alpha-Al$_2$O$_3$, tantalum interstitial, charge -1, spin 1, about C1 symmetry, nucleus: O with 3 Al at 1.86 to 1.94 Å and 1 Ta at 2.14 Å, 2.14 Å from the atom with the most spin | HSE (remark: this charge is never the stable one; the ground state is unsure) | net p spin on the atom (in its PAW sphere) 0.036 electrons
baddeleyite-type HfO$_2$, pair made of sulfur incorporated on the oxygen sublattice and barium incorporated on the hafnium sublattice, charge +1, spin 1/2, on the O site with 3 Hf at a mean 2.08 Å, about C1 symmetry, nucleus: O with 4 Hf at 2.12 to 2.29 Å and 1 O at 2.44 Å, 2.78 Å from the atom with the most spin | HSE (remark: this charge is never the stable one) | net p spin on the atom (in its PAW sphere) 0.009 electrons